r2SCAN+rVV10 run on initially bare ZrN(100) after substitution of 4.8 N per nm², each by 3 Cl, surface unit cell of 0.84 nm² (remark: a rebuilt layer, which a real surface needn't reach; from a provisional projection) finished: average ICOHP of the Cl-Zr bonds for added Cl coordinated to 2 Zr = -3.38 eV, mean BO(Cl–Zr) by ICOBI, added Cl bonded to 2 Zr = 0.53